DFT results

When the elementary step Ta(CH₃O)₅* → Ta(CH₃O)₄* + CH₃O* over the Al termination of Al₃Ta(110) covered by an additional 17.2 Al atoms per nm² (supercell area of 1.86 nm²) is calculated with rev-vdW-DF2 (remark: this method missed its lab check on clean surfaces' barriers; the barrier may be too high, as the path starts above the reactants' lowest state), the forward activation barrier from the adsorbed reactant is 0.80 eV and the transition-state energy relative to the gas-phase reactant is -1.35 eV.
We ran r²SCAN+rVV10//rev-vdW-DF2 on 1,3-CHD* → cyclo[CH₂CHCHCHCHCH]* + H* on the Ru(0001) surface (chd: 1,3-cyclohexadiene) (remark: the same calculation in rev-vdW-DF2 missed its lab check) and found that its forward activation barrier from the adsorbed reactant is 0.02 eV and its transition-state energy relative to the gas-phase reactant is -2.87 eV.
We ran optB88-vdW//rev-vdW-DF2 on the reaction Al(N(CH3)2)F2* → Al(N(CH3)2)F* + F* on Al-terminated RuAl(100) (remark: the same calculation in rev-vdW-DF2 missed its lab check) and found that its forward activation barrier from the adsorbed reactant is 1.07 eV and its transition-state energy relative to the gas-phase reactant is -1.97 eV.
We ran RPBE//rev-vdW-DF2 on the surface reaction CNH_ads → NH_ads + C_ads at the Si-terminated (111) surface of NiSi₂ (remark: the surface itself rearranges) and found that its forward activation barrier from the adsorbed reactant is 1.72 eV.
We ran RPBE//rev-vdW-DF2 on the H-transfer step from adsorbed N(CH₃)₃ to the Pt(111) surface, N(CH₃)₃* → CH₃N(CH₂)CH₃* + H* and found that its forward activation barrier from the adsorbed reactant is 0.50 eV and its transition-state energy relative to the gas-phase reactant is 0.34 eV.
We ran r²SCAN+rVV10//rev-vdW-DF2 on the reaction CCCC* → 2 C2* on Al/Ni-terminated NiAl(110) (remark: the same calculation in rev-vdW-DF2 missed its lab check) and found that its forward activation barrier from the adsorbed reactant is 0.72 eV.
We ran optB88-vdW//rev-vdW-DF2 on the reaction SiH2N(C(CH3)(NCH(CH3)2))(CH(CH3)2)* → SiHN(C(CH3)(NCH(CH3)2))(CH(CH3)2)* + H* on Cu(111) (remark: the same calculation in rev-vdW-DF2 missed its lab check) and found that its forward activation barrier from the adsorbed reactant is 0.60 eV.
We ran rev-vdW-DF2 on the H-transfer step from adsorbed CH₂NH₂ to the Ni(111) surface, CH₂NH₂* → CHNH₂* + H* (remark: this method missed its lab check) and found that its forward activation barrier from the adsorbed reactant is 0.59 eV.
When the Cl-transfer step from adsorbed SiCl₃ to the Co(0001) surface, SiCl₃* → SiCl₂* + Cl* is calculated with RPBE//rev-vdW-DF2, the forward activation barrier from the adsorbed reactant is 0.13 eV.
When the reaction cyclo[C(CHCH)CHCHCHCH]* → cyclo[C(CHC)CHCHCHCH]* + H* on Rh(111) is calculated with rev-vdW-DF2 (remark: this method missed its lab check), the forward activation barrier from the adsorbed reactant is 0.55 eV.
When the decomposition of surface-bound CH₃NH₂ to surface-bound CH₃ and NH₂ on silicon-terminated Mo₃Si(110) is calculated with optB88-vdW//rev-vdW-DF2 (remark: the same calculation in rev-vdW-DF2 missed its lab check), the forward activation barrier from the adsorbed reactant is 2.12 eV and the transition-state energy relative to the gas-phase reactant is 0.82 eV.
When the reaction SiH2F2* → SiH2F* + F* on Si-terminated PtSi(011) (axes b < a < c) is calculated with optB88-vdW//rev-vdW-DF2 (remark: the same calculation in rev-vdW-DF2 missed its lab check), the forward activation barrier from the adsorbed reactant is 0.73 eV and the transition-state energy relative to the gas-phase reactant is 0.43 eV.